MACE-MPA-0 (machine-learned potential) gives the (100) tetragonal NbTiO4 surface (I-4m2) (film thickness 7.8 Å) a surface energy of 0.66 J/m2.
DFT-PBE predicts that the (110) beta-AlGaO3 surface (film thickness 5.8 Å) has an ionization potential of 7.06 eV.
DFT-PBE predicts that the (111) cubic ZnAu3 surface (Pm-3m) (film thickness 9.3 Å) (remark: doubtful) has a work function of 5.00 eV.
r2SCAN+rVV10 gives hexagonal Mo3WS8 (P-6m2) a calculated widest gap near the Fermi level of 1.011 eV and a calculated gap between filled and empty levels of 1.011 eV.
DFT-PBEsol gives the (10-10) 4H-SiC surface (H-terminated 10.7 Å slab) an electron affinity of 2.52 eV.
DFT-r2SCAN gives the neutral point defect Sb_Ge in a sheet of Ge2Sb2Se5 (supercell size: 36 atoms) a work function of 4.22 eV.
MACE-MPA-0+D3(BJ) (machine-learned potential) predicts that the neutral point defect V_Pb (site 2 of 2) in orthorhombic Ti2ZrPb3O9 (Pmm2) (30-atom supercell, referenced to the pure elements) has a formation energy of 3.66 eV.
DFT-r2SCAN predicts that the (110) cubic AlP surface (film thickness 9.7 Å) has an electron affinity of 4.63 eV.